According to rev-vdW-DF2//r2SCAN+rVV10, H2 adsorbed on Si(100)-(2×1), with one H on each dimer atom, carrying the product of Si-H* + MoCp2H2 → Si-MoH2(C5H5)* + CpH (1.18 nm² supercell) (remark: not checked against measurements; the precursor's own reaction is doubtful) has a ΔE_ads for the molecularly adsorbed state (negative = stable) of -0.05 eV.

According to rev-vdW-DF2//r2SCAN+rVV10, the reaction C4H9S* + NH3 → BuSH + NH2* at a full inhibitor layer of butanethiol (bound by BuSH → C4H9S* + ½ H2; 6.1 per nm²) on clean W(110) (1.48 nm² supercell) (remark: r2SCAN+rVV10 missed its lab check on layers' densities and losses) has a transition-state level, with the zero of energy at the separated reactants of 1.24 eV, a reaction energy from the separated reactants to the adsorbed products of 0.56 eV, a net reaction energy with reactants and products at infinite separation of 1.57 eV and a desorption energy of the gaseous by-product of 1.02 eV.